First-principles data

transition state in the aqueous cleavage of the In-O bond of In(OH)2(H2O)-OSi(OH)3 (a cluster model of a silicate of In) by acid hydrolysis with H3O⁺, 3 further explicit waters, etchant at 1 mol/L, hydrolysis; at this point: In-O breaks
functional: B3LYP-D4/C-PCM
internuclear distance of the scissile In–O bond to the leaving group: 2.782 angstrom
imaginary-mode frequency νi (magnitude): 69 cm⁻¹

transition state of the first step in aqueous-phase In-O cleavage of the In2O3 model compound InF2(H2O)-OIn(OH)2(H2O) by HF plus H3O⁺, 3 further explicit waters, etchant at 1 mol/L, its parts already together, a path on which the metal first binds the new group; at this point: In-F forms
functional: B3LYP-D4/C-PCM
internuclear distance of the scissile In–O bond to the leaving group: 2.099 angstrom
imaginary-mode frequency νi (magnitude): 113 cm⁻¹
forming In–F bond distance: 2.862 angstrom
angle between the forming bond and the leaving-group bond: 86 degrees

the second transition state in the aqueous cleavage of the In-O bond of In(OH)F(H2O)-OIn(OH)2(H2O) (a cluster model of In2O3) by H3PO4, 3 further explicit waters, etchant at 1 mol/L, a path on which the metal first binds the new group; at this point: In-O breaks
functional: B3LYP-D4/C-PCM
internuclear distance of the scissile In–O bond to the leaving group: 2.870 angstrom
imaginary-mode frequency νi (magnitude): 100 cm⁻¹

TS2 for In–O bond cleavage in In(OH)2(H2O)-OIn(OH)2(H2O) (In2O3 cluster model) by aqueous H2PO4⁻, 3 further explicit waters, etchant at 1 mol/L, a path on which the metal first binds the new group; at this point: In-O forms and H transfer
functional: B3LYP-D4/C-PCM
internuclear distance of the scissile In–O bond to the leaving group: 2.203 angstrom
imaginary-mode frequency νi (magnitude): 583 cm⁻¹
forming In–O bond distance: 2.371 angstrom
angle between the forming bond and the leaving-group bond: 93 degrees

the intermediate in the aqueous cleavage of the In-O bond of In(OH)2(H2O)-OIn(OH)2(H2O) (a cluster model of In2O3) by HF with H3O⁺, 3 further explicit waters, etchant at 1 mol/L, its parts already together, a path on which the metal first binds the new group; at this point: with the bond whole and a new group other than water on the metal
functional: B3LYP-D4/C-PCM
internuclear distance of the scissile In–O bond to the leaving group: 2.168 angstrom
new-bond length d(In–F): 2.054 angstrom
angle θ between the newly formed bond and the bond to the leaving group (LG): 97 degrees

TS1 structure on the aqueous-phase pathway for In–O scission of InF2(H2O)-OIn(OH)2(H2O) (a molecular model of In2O3) by the HF2⁻ anion, 3 further explicit waters, etchant at 1 mol/L, a path on which the metal first binds the new group; at this point: In-F forms
functional: B3LYP-D4/C-PCM
internuclear distance of the scissile In–O bond to the leaving group: 2.120 angstrom
imaginary-mode frequency νi (magnitude): 91 cm⁻¹
forming In–F bond distance: 2.948 angstrom
angle between the forming bond and the leaving-group bond: 75 degrees

first transition state in the aqueous cleavage of the In-O bond of In(OH)F(H2O)-OIn(OH)2(H2O) (a cluster model of In2O3) by H2O2 (keeping its O-O bond), 3 further explicit waters, etchant at 1 mol/L, a path on which the metal first binds the new group; at this point: In-O forms
functional: B3LYP-D4/C-PCM
internuclear distance of the scissile In–O bond to the leaving group: 2.127 angstrom
imaginary-mode frequency νi (magnitude): 58 cm⁻¹
forming In–O bond distance: 3.201 angstrom
angle between the forming bond and the leaving-group bond: 69 degrees

the second transition state in the aqueous cleavage of the In-O bond of In(OH)2(H2O)-OZn(OH)(H2O)2 (a cluster model of an oxide of In, Ga, Zn or Sn, such as IGZO or ITO) by H2O2 (keeping its O-O bond), 3 further explicit waters, etchant at 1 mol/L, a path on which the metal first binds the new group; at this point: H transfer
functional: B3LYP-D4/C-PCM
internuclear distance of the scissile In–O bond to the leaving group: 2.174 angstrom
imaginary-mode frequency νi (magnitude): 698 cm⁻¹

intermediate in the aqueous cleavage of the In-O bond of In(OH)2(H2O)-OSn(OH)3 (a cluster model of an oxide of In, Ga, Zn or Sn, such as IGZO or ITO) by HF with H3O⁺, 3 further explicit waters, etchant at 1 mol/L, its parts already together, a path on which the metal first binds the new group; at this point: with the bond whole and a new group other than water on the metal
functional: B3LYP-D4/C-PCM
internuclear distance of the scissile In–O bond to the leaving group: 2.144 angstrom
new-bond length d(In–F): 2.040 angstrom
angle θ between the newly formed bond and the bond to the leaving group (LG): 172 degrees

transition state in the aqueous cleavage of the In-O bond of [In(OH)3-OSi(OH)3]⁻ (a cluster model of a silicate of In) by water, 3 further explicit waters, in pure water, hydrolysis; at this point: In-O breaks
functional: B3LYP-D4/C-PCM
internuclear distance of the scissile In–O bond to the leaving group: 3.097 angstrom
imaginary-mode frequency νi (magnitude): 54 cm⁻¹

first intermediate in the aqueous cleavage of the In-O bond of In(OH)2(H2O)-OZn(OH)(H2O)2 (a cluster model of an oxide of In, Ga, Zn or Sn, such as IGZO or ITO) by H2O2 (keeping its O-O bond), 3 further explicit waters, etchant at 1 mol/L, a path on which the metal first binds the new group; at this point: with the bond whole and a new group other than water on the metal
functional: B3LYP-D4/C-PCM
internuclear distance of the scissile In–O bond to the leaving group: 2.152 angstrom

gaseous In(OiPr)2, name: diisopropoxoindium
functional: ωB97X-D3(BJ)
indium–oxygen distance (centre to ligand): 2.008 angstrom
∠O–In–O: 109 degrees

second transition state in the aqueous cleavage of the In-O bond of In(OH)2(H2O)-OZn(OH)(H2O)2 (a cluster model of an oxide of In, Ga, Zn or Sn, such as IGZO or ITO) by F⁻, 3 further explicit waters, etchant at 1 mol/L, a path on which the metal first binds the new group; at this point: In-O breaks
functional: B3LYP-D4/C-PCM
internuclear distance of the scissile In–O bond to the leaving group: 3.111 angstrom
imaginary-mode frequency νi (magnitude): 101 cm⁻¹

InF2(H2O)-OIn(OH)2(H2O) cluster model of In2O3 at the third transition state of indium–oxygen bond scission by HF2⁻ in water, 3 further explicit waters, etchant at 1 mol/L, a path on which the metal first binds the new group; at this point: In-O breaks
functional: B3LYP-D4/C-PCM
internuclear distance of the scissile In–O bond to the leaving group: 3.129 angstrom
imaginary-mode frequency νi (magnitude): 103 cm⁻¹